Computed values

With r²SCAN+U, at the ground state's structure, we obtain for K3Gd(BO3)2 [Pnma] a predicted Ce³⁺ 5d level position below the host CBM of -0.12 eV. With DFT (r2SCAN), we obtain for Ga1 In5 Rh3 Te1(131) surface [#42] a surface energy of 0.96 J/m^2. With r²SCAN+rVV10, against HSE06's band edges, we obtain for N-site C (CN) in β-HfNBr a donor level below the CBM of 1.97 eV, an acceptor level above the VBM of 0.99 eV, a trap depth of the deepest defect level, relative to the nearest band edge of 0.99 eV, an acceptor-related photoluminescence band maximum ħω_max of 1.26 eV and a defect capture barrier Eb (classical) of 0.74 eV. With r²SCAN+U, we obtain for Mo1 O6 Te1 [#15] an atomic volume of 12.1 Å³/atom. With hybrid DFT (HSE06), we obtain for K5Ti4O6F9 [P-3m1] a formation energy of -3.18 eV per atom. With DFT (r2SCAN), we obtain for B1 Ga3 N4 [#8] a net magnetic moment μ of 0.00 μB/atom. With DFT (r2SCAN), we obtain for Cu2 Rb2 S1 Te1 [#71] a net magnetic moment μ of 0.00 μB/atom. With DFT (r2SCAN), we obtain for Al2 Cu2 Ru1 [#139] a ρ_calc of 7.36 g/cm^3, an E_compound − E_competing phases of -4 meV/atom, a cohesive energy per atom of 4.74 eV per atom and a density of states at the Fermi level of 0.26 per eV per atom. With DFT (r2SCAN), we obtain for B4 Cs2 Mg5 N8 [#15] a net magnetic moment μ of 0.00 μB/atom. Calculations on Hf6 N5(131) surface [#12] with DFT (r2SCAN) yield an E_vac − EF of 2.61 eV. With the Bethe-Salpeter equation (on r²SCAN's bands, from HSE06's gap), we obtain for normal spinel Mg₂SnO₄ (gap: HSE06) a first bright exciton energy (based on the HSE06 gap) of 3.42 eV. With DFT (r2SCAN), we obtain for B2 Be1 Si2(20-21) surface [#186] (remark: may be polar) a surface energy of 2.07 J/m^2. With DFT (r2SCAN), we obtain for Cu1 O3 Pt2 [#40] a net magnetic moment μ of 0.00 μB/atom. Calculations on Cd1 Te4 Zn3 [#121] with DFT (r2SCAN) yield a shear modulus μ of 22 GPa and an elastic modulus (E) of 56 GPa. With r²SCAN+rVV10, we obtain for rock-salt PbSe [#225] a mean surface energy of the equilibrium morphology of 0.42 J/m^2, an equilibrium crystal shape (ECS) flatness of 1, a crystal elongation from the Wulff construction of 1, a sphericity of the equilibrium crystal shape of 0.92 and a formation energy at a particle size of 5 nm of -0.570 eV per atom. Experimentally, Pd7 Se4 (P21212) has a density of 9.39 g/cm³ (annealed at 405 C). Calculations on Pd7 Se4 [#215] with DFT (r2SCAN) yield a ρ_calc of 8.53 g/cm^3, an E_compound − E_competing phases of 187 meV/atom, a cohesive energy per atom of 3.64 eV per atom and a density of states at the Fermi level of 1.05 per eV per atom. Calculations on As3 Se2 Ta10 [#67] with r²SCAN+rVV10 yield a formation energy of -0.48 eV per atom. With hybrid DFT (HSE06), we obtain for O6 V5 [#8] a calculated Eg of 1.04 eV. With hybrid DFT (HSE06), we obtain for Be1 Ga23 Nb5 O48 P1 [#1] a calculated Eg of 1.85 eV. Calculations on B2 Ni1 Ti1 [#63] with DFT (r2SCAN) yield a shear modulus μ of 190 GPa and an elastic modulus (E) of 458 GPa. Calculations on Rb2ZnBeFeTe4 [C2/c] with r²SCAN+rVV10 yield an atomic volume of 30.4 Å³/atom. Calculations on Be1 Ir1 Ti2(110) surface [#225] with DFT (r2SCAN) yield a surface energy of 1.75 J/m^2. Calculations on Sr8AlV3O16 [C2/m] with r²SCAN+U yield a shear modulus μ of 80 GPa and an elastic modulus (E) of 200 GPa. With DFT (r2SCAN), we obtain for Al2 Ga1 In1 Sb4 [#82] an atomic volume of 30.6 Å³/atom.